Calculated properties

AgBSe2 (space group C2/c, no. 15)
functional: r2SCAN
directionally averaged hole effective mass (harmonic mean): 0.635 mₑ
highest Gamma-point phonon wavenumber of the calculated cell: 717.9 cm^-1

calcium rhodium cobalt phosphide CaRhCoP2 (space group I-4m2, no. 119), +4.5% shear strain between [110] and [001]
functional: LDA
average DOS within approximately ±0.2 eV of the Fermi level: 0.752 states/eV per atom
spin polarisation in the vicinity of the Fermi level: 2.95 %
largest local magnetic moment (spin contribution): 0.463 Bohr magnetons

BaSrAlNbO6 (space group F-43m, no. 216)
functional: vdW-DF2
volume per atom: 13 Å^3/atom

bismuth gallium fluoride BiGaF6 (space group R-3, no. 148)
functional: PBE0+SOC
remark: doubtful: the k-points may have missed a band edge, or a crossing of bands
calculated electronic band gap: 6.3 eV